Simulation summary

(100)-oriented WHfBaN4 surface (space group P2_1/m), 10.8 Å thin film
functional: HSE06
surface energy: 0.98 J m-2

KLuO2 (space group P63/mmc)
functional: PBEsol
remark: without LO-TO splitting
highest optical phonon frequency at Γ: 498 cm^-1

vanadium(III) oxide (space group C2/m)
functional: LDA
DOS within ~0.2 eV of E_F: 0.681 states/eV per atom

(010)-oriented SnPt2SrAs surface (space group P2_1/m), 8.9 Å thin film
functional: r2SCAN
DOS within ~0.2 eV of E_F: 0.478 states/eV per atom

LuLiRb2Cl6 (space group Fm-3m), neutral lithium vacancy, 40-atom supercell, referenced to the pure elements
functional: HSE06
remark: doubtful: it includes the strain energy of another functional's geometry
energy of formation: 5.63 eV

Mo4NbSSe9, neutral selenium vacancy (site 2 of 5) in a sheet, supercell size: 30 atoms
functional: vdW-DF-C09
remark: doubtful
WF: 5.47 eV

BiMoTi4 (space group C2/m)
functional: rev-vdW-DF2
DOS within ~0.4 eV of E_F: 0.917 states/eV per atom

PdSrF6 (space group R-3m)
functional: WC
remark: doubtful
orientationally averaged effective hole mass (harmonic average): 4.704 m_e

ordered Sr1.5Ca0.5Zn (space group P4/mmm), neutral calcium vacancy, 24-atom supercell, referenced to the pure elements
functional: r2SCAN
energy of formation: 1.02 eV

(100)-oriented Al8W3 surface (space group C2/m), 13.4 Å thin film
functional: HSE03
calculated energy band gap: 0.00 eV

Ni2CuTi5 (space group I4/mmm)
functional: HSE06
mean atomic volume: 14.4 Å³/atom

(100)-oriented FeCaPN surface (space group P4/nmm), 7.3 Å thin film
functional: PBEsol
WF: 3.71 eV

Ga3NP2 (space group Imm2), (010) surface, 21.9 Å film
functional: LDA
remark: doubtful: it includes the strain energy of another functional's geometry
surface energy: 1.03 J m-2

TiNb2C2 (space group C2/c)
functional: PET-MAD-S 1.6 (machine-learned potential)
minimum optical phonon frequency ω_min at the Γ point (imaginary modes negative): -81.93 cm^-1

Sn2HfSiO8 (space group Immm)
functional: PBEsol
mean atomic volume: 11.2 Å³/atom

CuScOS (space group P4/nmm)
functional: PBEsol
electron effective mass: 0.41 m_e